aqueous [Ti(NO3)(H2O)5]²⁺ (pentagonal bipyramidal, doublet, ligand bound by 2 O; ligand, in any protonation state: nitrate) was studied in ωB97M-V/SMD//B3LYP-D4 with no outer waters, where its Wiberg bond order from Ti to the ligand's O equals 0.34, its lowest Wiberg bond order from Ti to water equals 0.35 and its highest Wiberg bond order from Ti to water equals 0.40.